BLYP gives LaYRh2 (Pm) (remark: doubtful: it includes the strain energy of another functional's geometry) an energy of mixing ΔE_mix (reference states: LaRh and YRh, both in space group Cmcm) of 12.48 meV per atom.